DFT results

Q: What does a learned potential, on a structure that the potential relaxed and DFT didn't give for the platinum gold selenide Pt₂AuSe₆ [R-3]?
A: The volume of the MLFF-optimized structure without DFT optimization is 19.90 Å³ per atom, the MLFF formation energy E_form of the MLFF-optimised structure without DFT re-optimisation is -0.228 eV atom⁻¹ and the ML-potential decomposition energy (negative if stable, structure relaxed by the potential and not by DFT) is 55 meV/atom.

Q: What does RPBE give for the (011) surface of Na₂PtCuSn₂ intermetallic [P2₁/c]?
A: The RPBE ΔE_ads(*O) is 0.38 eV, the RPBE adsorption energy of CO is -1.25 eV and the RPBE adsorption energy difference ΔE_O − ΔE_CO is 1.63 eV.

Task: estimate the r²SCAN result for Al₃O₄F [Cmcm].
Answer: formation enthalpy -3.3 eV atom⁻¹

Q: What does the study of adsorption in BEEF-vdW (on RPBE's structures) give for the (0001) surface of ReIr3 [P63/mmc] (slab: large)?
A: The Bayesian error estimate σ for the adsorption energy of oxygen (BEEF-vdW) is 0.32 eV, the BEEF-vdW ensemble standard deviation of the CO adsorption energy is 0.13 eV and the BEEF-vdW ensemble spread of the difference between the O* and CO* binding energies is 0.39 eV.

Q: What does r²SCAN give for Sc2Ru3Si [R-3m] (remark: the magnetic order is undecided)?
A: The magnetic moment per atom is 0.0 μB/atom.

Task: estimate the r²SCAN+rVV10 result for PdAuBi₃ intermetallic [P2₁/m].
Answer: formation enthalpy -0.1 eV atom⁻¹

Task: estimate the r²SCAN result for Mg2IrGe [P63/mmc].
Answer: formation enthalpy -0.5 eV atom⁻¹

Task: estimate the r²SCAN result for the (11-26) surface of Hf₂W₃Al intermetallic [R-3m].
Answer: E_vac − E_F 4.0 eV